crystal; space group; case; method; remark; result
Ta3Zr2CN4; P3m1, #156; -; GGA-PBEsol; -; bulk modulus B 293 GPa
HfCuSi2; P4/nmm, #129; +2.4% biaxial strain in the (001) plane, other dimensions held; HSE; without LO-TO splitting; highest Γ-point phonon frequency 328 cm^-1
In2N; P63mc, #186; on the lattice of Sc2N; HSE; -; calculated bandgap 0.0 eV
Mg6TiO8; Fm-3m, #225; -; MS1; -; harmonic mean of the directional hole effective masses 2.046 mₑ